DFT results

the gas-phase dissociative electron attachment e⁻ + Mg(SiMe3)Cl → MgCl⁻ + SiMe3 | PBE0-D3(BJ)//ωB97X-D3(BJ) (remark: not checked against measurements) | 0 K thermochemical threshold energy 0.81 eV
interstitial H near the Al<sub>2</sub>O<sub>3</sub>–GaAs(001) interface (As-terminated GaAs), 1.0 Å into the GaAs from interface 2, the lower As-terminated (001) face of GaAs against Al2O3, bonded to 1 As at charge +1, bonded to 1 As at charge -1 | TASK (remark: one site in one model; the same calculation in HSE06 missed its lab check) | thermodynamic charge-state transition energy (+1/-1) from the valence band top of GaAs 0.60 eV
Mo(110)/double-layer graphene coincidence interface containing Nb, one solute atom per 1.12 nm², matched at 16:22 surface cells, rotated by 6.2°, graphene strained by -0.1% and -2.6% | r2SCAN+rVV10 (remark: not checked against measurements; an idealized interface, with no sites tried inside the graphene) | surface segregation energy, substitutional solute in bulk Mo to the Mo fracture surface, negative if bound -0.24 eV
OH-covered monoclinic HfO<sub>2</sub>(-111) (2.3 terminal OH nm⁻², 2.3 bridging OH nm⁻²), band of the Si-O stretch of O bonded to three Hf and Si (mixed with the bend of OH bonded to two Hf; 2 modes per cell) at the reacting site after the step O-H* + Si2Cl6 → O-Si(SiCl3)Cl2* + HCl (SiCl3 = trichlorosilyl), 1.3 nm² cell | r2SCAN+rVV10 (remark: such values missed their lab check in r2SCAN+rVV10; the product may have lower forms) | intensity-weighted band centre (harmonic) 666 cm^-1 | harmonic frequency with H replaced by D 605 cm^-1
amorphous In-Ga-Zn-O (In:Ga:Zn = 3:1:2), O atom (bonded to 1 In and 3 Zn; 3.48 Å from the defect) at an O vacancy with one H 3.3 Å away (charge -1; as H on metal; the missing O was bonded to 3 In and 1 Zn; the metals nearest to the vacant site are In at 1.7 Å, In at 2.1 Å, In at 2.5 Å, In at 2.7 Å and Zn at 3.7 Å) | HSE06 on r2SCAN geometries (remark: such values missed their lab check; a learned potential made the glass; it may ionize in a larger cell; metals trap two of the electrons, and in HSE06 such forms are almost never as stable as charge +1) | ¹⁷O quadrupolar coupling constant C_Q 2.50 MHz
monoclinic zirconium oxide, Ga<sub>Zr</sub>–Ga<sub>Zr</sub> pair, charge 0, atom: Ga with 6 O at 1.88 to 2.40 Å, part of the defect | HSE06 ΔSCF on r2SCAN geometries (remark: such values missed their lab check, which had only other elements) | Ga 2p core-level binding energy shift relative to substitutional Ga on the Zr site in charge state -1 -0.01 eV
amorphous Ga-Zn oxide (Ga:Zn = 1:1), Zn atom (bonded to 3 O; 3.72 Å from the defect) at an O vacancy (charge +2; the missing O was bonded to 1 Ga and 2 Zn; nearest metals Ga at 2.3 Å, Zn at 2.4 Å, Zn at 2.9 Å, Ga at 2.9 Å and Ga at 3.1 Å) | r2SCAN (remark: such values missed their lab check; a learned potential made the glass) | ⁶⁷Zn quadrupole coupling constant (C_Q) 47.5 MHz | EFG asymmetry parameter η 0.60
ordered Ga<sub>0.875</sub>Al<sub>0.125</sub>As in No. 216, point defect Mo<sub>Ga</sub>, an ordered alloy, on the 4a site with 4 As neighbours at a mean 2.46 Å | r2SCAN (remark: this charge state isn't settled) | minimum Mo–As interatomic distance in charge state 0 2.49 Å | magnitude of the Mo displacement from its lattice site for defect charge 0 0.05 Å
InGaZnO4 in P2/m, Mn on Ga's site, Ga and Zn ordered in rows, charge -1, spin 5/2, about Cs symmetry, nucleus: Zn with 4 O at 1.93 to 2.01 Å, 3.33 Å from the atom with the most spin, mean of 2 alike | HSE06 | spin density integrated over the atom's Voronoi cell 0.004 electrons | s-orbital spin population in the atom's PAW sphere 0.001 electrons | l = 1 component of the spin population in the atom's PAW sphere 0.001 electrons | atomic d spin population ρ<sub>d</sub> (PAW sphere) 0.001 electrons
Ta(CH<sub>3</sub>)<sub>3</sub>(NH<sub>2</sub>)Cl<sub>2</sub>(ads) → Ta(CH<sub>3</sub>)<sub>2</sub>(NH<sub>2</sub>)Cl<sub>2</sub>(ads) + CH<sub>3</sub>(ads) on ε-TaN(10-11) (N termination) | harmonic transition-state theory on rev-vdW-DF2 (remark: this method missed its lab check on barriers; a bond is so stretched that an adsorbate may be little more than its pieces; no saddle was found on the path; further bonds break past the saddle) | log10 of the reverse reaction rate per site in s⁻¹ at unit coverages and 300 °C -6.4
the reaction Al(CH3)2Cl2* + NiCl* → Al(CH3)Cl2* + Ni(CH3)Cl* on Al-terminated NiAl(100) | RPBE//rev-vdW-DF2 (remark: this method puts whole depositions too far uphill) | ΔE<sub>rxn</sub> (species adsorbed separately) -0.61 eV
Al(CH3)3 adsorbed on Al-terminated Al3Ta(110) precovered with 5.7 I per nm², 1.4 nm² cell | optB88-vdW//rev-vdW-DF2 (remark: the same calculation in rev-vdW-DF2 missed its lab check on clean surfaces; the layer rearranges into a higher form than its reference, and a lower one may exist; it may split as it lands; an adsorbed state may be short-lived; it binds differently on the clean surface) | adsorption energy difference from the bare surface (positive if weaker) 0.34 eV
Sn_2 cluster on 1L-MoTe<sub>2</sub>, lowest form found, unreacted with the surface | HSE06+D3(BJ)//r2SCAN+rVV10 (remark: the same calculation in r2SCAN+rVV10 missed its lab check) | cluster binding energy per atom vs. separated adatoms on the surface (positive = bound) 0.81 eV | E<sub>detach</sub> (one atom to an isolated adatom) 1.62 eV | mean adsorption energy per atom relative to free atoms (positive = exothermic) 2.25 eV
(Be, Zr)-codoped w-GaN with Be on 4.17% and Zr on 4.17% of cation sites, stress-free, one quasi-random Ga44Be2Zr2N48 cell, single domain | LDA (remark: not checked against measurements) | piezoelectric stress constant e33 0.90 C/m2 | piezoelectric stress constant e31 -0.46 C/m2 | piezoelectric stress constant e15 -0.31 C/m2 | substrate-clamped piezoelectric coefficient (e<sub>31</sub>,f) -0.71 C/m2
Mn at the Σ5 (001) twist boundary in body-centred cubic Mo, one solute atom per 0.99 nm² | r2SCAN (remark: only its sign was checked against measurements) | Rice-Wang strengthening energy per solute atom (positive = strengthening, negative = embrittling), solute left at its as-cleaved site -0.43 eV | work of separation with solute minus that without, per area (solute not moved to another surface site after cleavage) -0.07 J/m2
platinum dialuminide in No. 225, freestanding 0.56-nm-diameter nanowire oriented along the [110] direction, 6 atoms per repeat, as Al4Pt2 | RPBE on rescaled r2SCAN geometries (remark: partly reconstructed from the ideal cut) | density of states at the Fermi level 0.803 states/(eV atom)
CHC on N-precovered Ir(111) (5.8 N/nm²), 1.03 nm² cell | RPBE//rev-vdW-DF2 (remark: the same calculation in rev-vdW-DF2 missed its lab check on clean surfaces; the layer rearranges into a higher form than its reference, and a lower one may exist) | E<sub>f</sub> (vs. CH<sub>4</sub>(g), H<sub>2</sub>(g)) 4.24 eV | adsorption energy difference from the bare surface (positive if weaker) 1.03 eV
amorphous In-Ga-Zn oxide (In:Ga:Zn = 2:3:1), O atom (bonded to 2 In, 1 Ga and 1 Zn; 3.38 Å from the defect) at interstitial H (charge +1; as a hydroxyl; nearest metals Ga at 2.6 Å, Zn at 2.6 Å, In at 2.7 Å, In at 2.7 Å and In at 2.7 Å) | HSE06 on r2SCAN geometries (remark: such values missed their lab check; a learned potential made the glass; the structure isn't a minimum in HSE06; includes a lasting rearrangement of the glass) | ¹⁷O quadrupolar coupling constant C_Q 3.39 MHz
CH2CHCHC adsorbed on Co(0001) | rev-vdW-DF2 (remark: this method missed its lab check) | E<sub>f</sub> (vs. CH<sub>4</sub>(g), H<sub>2</sub>(g)) 3.78 eV
In-Zn-O in the amorphous phase (In:Zn at. ratio 5:1), O atom (bonded to 3 In at 2.06 to 2.17 Å), defect-free, quenched sample 4 | LAK on r2SCAN geometries (remark: such values missed their lab check; a learned potential made the glass) | ¹⁷O quadrupolar coupling constant C_Q 3.86 MHz
rutile titania, point defect Mg<sub>Ti</sub>, net spin 0 μB at charge 0 and 1 μB at charge -1, in a metastable form at charge -1 | DD-r2SCAN (remark: the same atoms are lower as another defect; one charge is never the lowest (negative U); depends on the cell's size; such values missed their lab check) | E<sub>abs</sub> for electron photoemission to the conduction band from q = -1 (vertical) 1.32 eV
Langmuir–Hinshelwood step Si<sub>2</sub>H<sub>6</sub>* + I* → SiH<sub>3</sub>SiH<sub>2</sub>* + HI* on I-precovered (5.9 I per nm²), Si-terminated Mo<sub>3</sub>Si(110), 1.35 nm² cell | optB88-vdW//rev-vdW-DF2 (remark: the same calculation in rev-vdW-DF2 missed its lab check on clean surfaces' barriers; it may split as it lands; the barrier may be too high, as the path starts above the reactants' lowest state; the layer rearranges into a higher form than its reference, and a lower one may exist) | E<sub>a</sub> relative to separately adsorbed reactants 1.51 eV
AlP:Ge (F-43m, [Ge] = 1.5×10²¹ cm⁻³, 6.25% of the P sublattice), periodic array of neutral dopants, at the undoped r2SCAN lattice, no spin-orbit coupling | r2SCAN (remark: not checked against measurements; its carriers are neither clearly free nor bound) | E(lowest split CBM level, doped) − E<sub>CBM</sub>(undoped) 0.034 eV | spectral weight (split conduction band edge, lowest level) 33 % | doping-induced shift of the second-lowest level of the split conduction band edge 0.095 eV | spectral weight carried by the second-lowest level arising from the conduction-band-edge splitting 66 %
4H-silicon carbide in No. 186, Ga<sub>Si</sub>–S<sub>C</sub> pair, 4H polytype, charge 0, spin 1/2, on the hexagonal site of C and the hexagonal site of Si, about C1 symmetry, nucleus: C with 4 Si at 1.84 to 1.89 Å, 1.84 Å from the atom with the most spin | DD-PBE0 on HSE06 geometries (remark: may not be the lowest state of this charge; the cell is far too small for this state; sensitive to the k-mesh; rough, as it's sensitive to the k-mesh) | isotropic ¹³C hyperfine coupling constant 41.1 MHz | b(¹³C) (where A∥ = a + 2b) -0.57 MHz